Simulation summary

With DFT (r2SCAN), we obtain for Co6ZnP4 (No. 187) a nearest neighbours (Co–P) of 2.16 Å and a nearest neighbours (Zn–P) of 2.66 Å.